Calculated properties

| Crystal | Symmetry | Case | Theory | Remark | Result |
|---|---|---|---|---|---|
| SiO₂ in non-crystalline form | - | reaction Si-O + H2O → Si-OH + H-O of one molecule with one Si-O bond, one typical site, d(Si–O) = 1.62 Å, ∠Si–O–Si = 128°, attacked Si coordination 4 O, leaving O coordination 2 Si, molecule not yet present | r2SCAN+rVV10 | a learned potential made the glass | Bader charge of the attacked Si 3.27 e; Bader charge of the leaving O -1.63 e |
| H_i defect in amorphous In-Zn oxide, cation ratio In:Zn = 1:2 | - | mean of the samples | HSE06 + transition-state theory with r2SCAN prefactors | a learned potential made the glass; the activation energy is too high, to judge by measurements | log10 of the defect's diffusivity in cm²/s (at 100 °C, Fermi level at the conduction band minimum, with trapping at charge -1) -17.9; log10 of the defect's diffusivity in cm²/s (at 200 °C, Fermi level at the conduction band minimum, with trapping at charge -1) -14.3; log10 of the defect's diffusivity in cm²/s (at 300 °C, Fermi level at the conduction band minimum, with trapping at charge -1) -12.0; log10 of the defect's diffusivity in cm²/s (at 400 °C, Fermi level at the conduction band minimum, with trapping at charge -1) -10.4 |
| gaseous W(CO)3(N2) | - | name: tricarbonyl(dinitrogen)tungsten | ωB97X-D3(BJ) | - | Hirshfeld charge on the W atom 0.30 e; least positive Hirshfeld charge on one carbonyl ligand -0.14 e; most positive Hirshfeld charge on one carbonyl ligand -0.09 e; Hirshfeld charge on the dinitrogen ligand 0.07 e |
| gas-phase NbOBr fragmenting into NbO and atomic bromine | - | - | ωB97M-V//ωB97X-D3(BJ) | not checked against measurements | bond dissociation energy at 0 K 3.87 eV |
| H_i near the Al₂O₃/4H-SiC(0001) interface | - | 2.5 Å into the 4H-SiC from interface 1, the Si face, (0001), of 4H-SiC against Al2O3, bonded to 1 C + 1 Si at charge +1, bonded to 3 Si at charge -1 | HSE06 | one site in one model; this method missed its lab check | isotropic H-1 hyperfine coupling of the atom with the most spin (charge state 0) 1048.2 MHz |
| argutite (germanium oxide) | - | N_O-F_O associate, minimum-energy configuration at every charge state | DD-r2SCAN | the supercell may bias an open shell's anisotropy; not checked against measurements | lowest principal value of the elastic dipole (positive if it expands the crystal) (charge +1, Fermi level at the valence band top) -1.6 eV; middle principal value of the elastic dipole (positive if it expands the crystal) (charge +1, Fermi level at the valence band top) 8.3 eV; highest principal value of the elastic dipole (positive if it expands the crystal) (charge +1, Fermi level at the valence band top) 13.0 eV |
| the gas-phase dissociative ionization e⁻ + (CF3)2CHOH → CF3CHCF3⁺ (rearranged) + OH + 2 e⁻ | - | parent molecule: hexafluoroisopropanol | r2SCAN-D4//ωB97X-D3(BJ) | - | thermochemical threshold energy at 0 K 13.17 eV |
| nonpolar orthorhombic Pbcn Hf₀.₅Zr₀.₅O₂ co-doped with 3.12% Ga on the cation sublattice and 1.56% F on the anion sublattice | - | fully relaxed Zr₁₆Hf₁₅GaO₆₃F supercell, one special quasi-random structure | HSE06 on r2SCAN+rVV10 geometries | not checked against measurements | highest filled level relative to the polar Pca21 phase's (aligned at the anions) -0.37 eV; lowest empty level relative to the polar Pca21 phase's (aligned at the anions) 0.06 eV |
| gaseous SiMe3(OAc)⁺ | - | doublet, cation of: (acetato)trimethylsilane | ωB97X-D3(BJ) | - | highest Hirshfeld spin population on one methyl ligand 0.77; Hirshfeld spin population on the acetato ligand 0.03 |
| TiB2 | P6/mmm | Ru on Ti's site | optB86b-vdW on r2SCAN geometries | not checked against measurements; may not be converged with the cell's size | solution energy (against bulk Ru and bulk Ti) 3.94 eV |
| gas-phase reaction PtI2 → PtI + I | - | - | a collision-limit estimate on ωB97M(2)//PBE0-D3(BJ) | not checked against measurements; spin-orbit coupling is treated only roughly; the program warned about an electronic state | log10 of an upper bound on the high-pressure rate constant in s⁻¹ (200 °C) -9.3; log10 of an upper bound on the high-pressure rate constant in s⁻¹ (300 °C) -4.7; log10 of an upper bound on the high-pressure rate constant in s⁻¹ (400 °C) -1.4 |
| H_i point defect near the interface of a-Al₂O₃ on a-InGaZnO₄ | - | on the a-Al₂O₃ side, 5.2 Å from interface 2, bonds: 1 O at charge +1, 1 Al at charge -1 | r2SCAN | one site in one model; shallow levels aren't counted | stable charge across the gap of amorphous InGaZnO4 1 e |